Computed values

r2SCAN+D3(BJ) gives In_Pt (site 1 of 2) in SnPt₃Se₈ (space group P3̄m1) (1 of 9 replaced) a density of states within about 0.4 eV of the Fermi energy of 0.150 states/eV per atom.